First-principles data

compound & space group & system & functional & heat of solution of Cr [eV] & heat of solution of Cr at saturation [eV] & change of volume by one atom of Cr [Å³] \\
\hline
tetragonal Hf$_{2}$N (dihafnium nitride) & P4$_{2}$/mnm & chromium dissolved at low concentration & r²SCAN & 1.90 & 1.90 & -5.4 \\
hexagonal GaZr$_{4}$N$_{3}$ & P6$_{3}$/mmc & chromium dissolved at low concentration & r²SCAN & 1.17 & 1.17 & 2.4 \\